{"compound": "Ti3GeC", "space_group": "Cmcm, no. 63", "method": "GGA-PBEsol", "calculated bandgap energy [eV]": 0.00}
{"compound": "BaCuBiTe3", "space_group": "P-1", "system": "Ti substituting for Bi, 1 in 6", "method": "r²SCAN+rVV10", "M_tot per cell [μB]": 1, "maximum site-projected spin moment [μB]": 1.003}
{"compound": "2H-silicon carbide", "space_group": "P6_3mc, no. 186", "method": "r²SCAN", "Voigt–Reuss–Hill shear modulus [GPa]": 202.4, "isotropic Young's modulus in the Voigt–Reuss–Hill (VRH) scheme [GPa]": 468.4, "C11 [GPa]": 535.3, "C12 [GPa]": 105.9, "C13 [GPa]": 47.41, "C33 [GPa]": 577.3, "lab value": "SiC (6H, P63mc): Young's modulus 442 GPa (ceramic, 298 K, hot-pressed SiC-N grade, minor sintering additives, about 0.6 wt% O); SiC (hexagonal (α), P63mc): shear modulus 168.3 GPa (293 K)"}
{"compound": "Ag4Bi2Sb2TeSe7", "space_group": "P1", "system": "middle pair", "method": "HSE06", "remark": "doubtful: the cell isn't fully relaxed", "calculated largest energy gap near the Fermi level [eV]": 0.561, "calculated energy of the lowest unoccupied state relative to the highest occupied state [eV]": 0.561, "E(pair) − E(isolated defects) [eV]": -0.093}
{"compound": "Ti3Cu", "space_group": "P4/mmm, no. 123", "system": "(1 1 0) slab, 6.1 Å film", "method": "GGA-PBEsol", "DOS within ~0.2 eV of EF [states/eV per atom]": 1.730}
{"compound": "YRuGa", "space_group": "P-6m2, no. 187", "system": "neutral vacancy on the Ga sublattice (V_Ga), 36-atom cell", "method": "r²SCAN", "mean outward displacement of first-shell atoms from the defect site [angstrom]": -0.011, "maximum host-atom displacement Δr_max [angstrom]": 0.178}
{"compound": "Nb3Ga2C", "space_group": "P4_132, no. 213", "system": "substitutional vanadium on the Nb site, 1 in 12", "method": "HSE06", "remark": "doubtful: the cell isn't fully relaxed", "calculated energy of the lowest unoccupied state relative to the highest occupied state [eV]": 0.000}
{"compound": "BaMgAsH", "space_group": "P3m1", "method": "SevenNet-0 (machine-learned potential)", "lowest zone-center optical phonon frequency (negative if imaginary) [cm-1]": 82.60}
{"compound": "BeZn3Se4", "space_group": "I-42m, no. 121", "system": "(1 0 0) slab, 5.5 Å film", "method": "HSEsol", "calculated bandgap energy [eV]": 1.53}
{"compound": "LaZn3In", "space_group": "C2/m, no. 12", "system": "substitutional Mg on the Zn site (Mg_Zn) (4-fold site), 1 in 18", "method": "GGA-PBEsol", "ΔE_sub [eV]": 0.16}
{"compound": "LaLuW2O8", "space_group": "C2, no. 5", "method": "WC", "DOS within ~0.4 eV of EF [states/eV per atom]": 0.424}
{"compound": "Zn2SnAs3", "space_group": "Cc, no. 9", "system": "(0 1 0) slab, 12.2 Å film", "method": "LDA", "DOS within ~0.2 eV of EF [states/eV per atom]": 0.449}